Computed values

Au3IrOF4 (P-1) / r2SCAN / formation energy: -0.91 eV/atom
CuCdO2 (C2/c) / r²SCAN+U / formation energy: -0.95 eV/atom
BaFe2GeSe6 (C2/c) / r2SCAN / volume: 29.4 Å³/atom
Th4ScCoPd14 (C2/m) / r2SCAN (remark: the magnetic order is undecided) / magnetic moment: 0.03 μ_B/atom
CaFeTe2 (R-3m) / r2SCAN / magnetic moment: 0.00 μ_B/atom
Cu2Al2O5 (P-1) / r2SCAN / largest atom-resolved magnetic moment: 0.61 μB / μ_0M_s: 0.00 T / energy advantage of parallel spin alignment over the best alternative arrangement: -39 meV per magnetic atom
SrAu4S3 (P-1) / r2SCAN / crystal density: 8.41 g/cc / E_hull (compound itself excluded from the hull): 13 meV per atom / cohesive energy (E_coh): 3.73 eV/atom
BiScSnO5 (P21/m) / r²SCAN+rVV10 / calculated minimum direct energy gap: 3.51 eV
La4Cu3In5 (P-6m2), (20-21) surface / PBEsol / E_surf: 0.86 J/m²
SrTiO (Ibam) / r2SCAN / magnetic moment: 0.00 μ_B/atom
Mg4HfN4 (Pnnm) / r2SCAN / crystal density: 4.68 g/cc / E_hull (compound itself excluded from the hull): 66 meV per atom / cohesive energy (E_coh): 4.79 eV/atom
Sr3MoTe5 (I4/mcm) / r2SCAN (remark: the magnetic order is undecided) / magnetic moment: 0.00 μ_B/atom
Na3Mg2Mo3O8 (I213) / r²SCAN+U / crystal density: 5.04 g/cc / E_hull (compound itself excluded from the hull): 115 meV per atom
CoAuSe2 (R-3m) / r²SCAN+rVV10 / magnetic moment: 0.00 μ_B/atom
IrVO3 (P4/nmm) / r²SCAN+U / volume: 13.0 Å³/atom
KFeCrV2O8(OH) (P21/m) / r2SCAN / magnetic moment: 0.00 μ_B/atom